Calculated properties

When the Nb-Ni-Os compound NbNiOs (Amm2) is calculated with r2SCAN, the ΔH_f is -0.17 eV per atom.
When Sc9Tl3C2 (P-3m1) is calculated with r2SCAN+rVV10, the magnetization M is 0.00 μB/atom.
We ran r2SCAN on the Hf-Cr-Ga compound Hf₃Cr₂Ga₆ (Pmmn) and found that its calculated density is 9.58 g cm⁻³, its decomposition energy (negative if stable) is 2 meV/atom, its cohesive energy per atom is 4.33 eV per atom and its electronic DOS g(E_F) is 0.49 per eV per atom.
We ran r2SCAN on the Nb-Mn-Ni compound NbMn₂Ni₉ (P4/mmm) and found that its shear modulus is 100 GPa and its elastic modulus is 257 GPa.
We ran r2SCAN on the (0001) surface of Fe4CoGa2 (R-3m) and found that its electron work function is 4.42 eV.
We ran r2SCAN on AlB2-type MnB2 (P6/mmm) and found that its formation energy of the most stable exchange antisite pair is 6.02 eV.
When the (0001) surface plane of hafnium tantalum telluride (HfTa₂Te₆) (P3̄1m) is calculated with r2SCAN+rVV10, the surface energy is 0.20 J/m2.
We ran RPBE on the (001) surface plane of Mg-Rh-In compound Mg₂RhIn₅ (P4/mmm) (remark: relaxed again to a volume 8% larger than its try's) and found that its energy of hydrogen adsorption with the revised Perdew–Burke–Ernzerhof (RPBE) functional is 0.76 eV, its ΔE_ads(OH) at the RPBE level is 0.36 eV and its energy of adsorption of H minus that of OH using the Hammer–Hansen–Nørskov revised PBE (RPBE) functional is 0.40 eV.